{"formula": "bare W(110)", "case": "reaction HfCp(NMe2)3 → Hf(C5H5)(NMe2)2* + NMe2* (HfCp(NMe2)3 = (cyclopentadienyl)tris(dimethylamido)hafnium) at a full inhibitor layer of benzotriazole (bound by benzotriazole → C6H5N3*; 2.0 per nm²), 1.48 nm² cell, gas at 10 Pa", "xc": "transition-state theory on r2SCAN+rVV10", "remark": "not checked against measurements; an unconfirmed saddle; with estimated vibrations", "log10 of the pre-exponential factor for the reaction from the adsorbed state in s⁻¹ at 250 °C": 8.2, "log10 k_fwd (k_fwd in s⁻¹, adsorbed reactant) at 250 °C": -16.0}
{"formula": "a-Al2O3 with a surface OH coverage of 7.2 per nm²", "case": "reaction Mo(CO)6 → Mo(CO)5* + CO at a full inhibitor layer of acetylacetone (enol) (bound by Hacac + OH* → C5H7O2* + H2O; 3.6 per nm²), less one molecule per cell,, 1.11 nm² surface unit cell, gas-phase pressure of 10 Pa", "xc": "transition-state theory on r2SCAN+rVV10", "remark": "not checked against measurements; one patch of a glass that a learned potential made; the slab has a lower form; with estimated vibrations", "log10 of the pre-exponential factor for the reaction from the adsorbed state in s⁻¹ at 250 °C": 13.3, "log10 k_fwd (k_fwd in s⁻¹, adsorbed reactant) at 250 °C": -2.4}
{"formula": "bare TiN(100) surface", "case": "reaction MoCl5 → MoCl4* + Cl* at a full inhibitor layer of benzotriazole (bound by benzotriazole → C6H4N3* + ½ H2; 5.0 per nm²), less one molecule per cell,, 1.78 nm² surface unit cell, gas-phase pressure of 10 Pa", "xc": "transition-state theory on r2SCAN+rVV10", "remark": "not checked against measurements; from a constrained structure, not a true saddle; its electronic state is in doubt; the adsorbed precursor is ionized, so this holds only at about one per cell; the rate leaves out the wait in a deeper state, so may be far too fast; the top may be a constrained point on the way into the layer; with estimated vibrations", "log10 of the pre-exponential factor for the reaction from the adsorbed state in s⁻¹ at 400 °C": 12.2, "log10 k_fwd (k_fwd in s⁻¹, adsorbed reactant) at 400 °C": 1.9}
{"formula": "bare molybdenum(110)", "case": "reaction Mo(NtBu)2(NMe2)2 → Mo(NtBu)(NMe2)2* + NtBu* (Mo(NtBu)2(NMe2)2 = bis(tert-butylimido)bis(dimethylamido)molybdenum) at a full inhibitor layer of butylphosphonic acid (bound by BuPO3H2 → PC4H10O3* + ½ H2; 5.9 per nm²), less one molecule per cell,, 1.54 nm² surface unit cell, gas-phase pressure of 10 Pa", "xc": "transition-state theory on r2SCAN+rVV10", "remark": "not checked against measurements; a structure isn't fully relaxed; a surface atom is drawn up, over an unknown barrier; from a constrained structure, not a true saddle; its electronic state is in doubt; the reference layer relaxed to a lower form; with estimated vibrations", "log10 of the pre-exponential factor for the reaction from the adsorbed state in s⁻¹ at 250 °C": 9.5, "log10 k_fwd (k_fwd in s⁻¹, adsorbed reactant) at 250 °C": -64.0}